Simulation summary

With MACE-MPA-0 (machine-learned potential), we obtain for In1 La3 Mg2 (P4/mmm) a softest optical mode frequency at q = 0 (negative if unstable) of 58.94 1/cm. Calculations on the Al2 Ga1 N2 P1 (11-20) surface (P3m1) (6.7 Å film) with HSE06 yield an electron affinity of 3.62 eV. With optB86b-vdW, we obtain for Al2 Co1 Hf1 (P4/mmm) a density of states within about 0.4 eV of the Fermi energy of 0.666 states/eV per atom, a DOS spin polarization near EF of -3.13 % and a maximum spin magnetic moment on a single atom of 0.398 μ_B. Calculations on a neutral Pt vacancy (site 2 of 4) in Pt2S3Se (P3m1) (36-atom cell, from the pure elements) with r2SCAN+D3(BJ) yield a defect formation enthalpy ΔHf of 4.12 eV. Calculations on the Al4 Cd1 S1 Sb4 (11-20) surface (R3m) (8.7 Å film) with HSE06 yield a mean nearest-neighbour distance of 2.558 angstrom, a separation of the film's two opposite outermost atomic planes of 7.179 angstrom and a shortest nearest-neighbor distance of 2.200 angstrom. With GGA-PBEsol, we obtain for the N4 W3 Zr3 (100) surface (C2) (11.8 Å film) a surface energy of 2.20 J/m^2. Calculations on the (11-20) surface of NbCu2 (P6/mmm) (6.4 Å film) with PET-OMAD-S (machine-learned potential) yield a surface energy of 2.06 J/m^2. With HSE06, we obtain for neutral H_i in Cu15 Ni1 (P-6m2) (48-atom cell) a density of states within about 0.4 eV of the Fermi energy of 0.231 states/eV per atom. With HISS, we obtain for a film with its surfaces parallel to the (001) planes of Sn1 Ta1 Ti1 (about 7 Å thick, with Sb for the outermost Sn) a work function φ of 3.57 eV. Calculations on Pb substituting for Al (site 4 of 4) in Ta2NbAl9 (I4/mmm) (1 in 36) with GGA-PBEsol yield a substitution energy E_sub of 2.30 eV. Calculations on Ag4 Ga1 Mg4 Zn7 (C2) (far pair) with PET-MAD-S 1.6 (machine-learned potential) (remark: doubtful: the cell, or its vacuum, may be too small for this result) yield a binding energy Eb of the defect pair (negative for attraction) of 0.004 eV. With WC, we obtain for Al1 Ca4 Sc4 Zn15 (R3m) (remark: doubtful: the average over energy may be far from the value at the Fermi level itself, and can even change the other way) a density of states within about 0.4 eV of the Fermi energy of 0.580 states/eV per atom.